First-principles data

## β-Si3N4 in P63/m, interstitial Rh, in its lowest form at each charge
HSE06 results
remark: the supercell may bias an open shell's anisotropy; it may have changed its form; not checked against measurements
transition level above the valence band top at -1% strain under uniaxial stress along [100] in the most favourable orientation (+1/0): 3.055 eV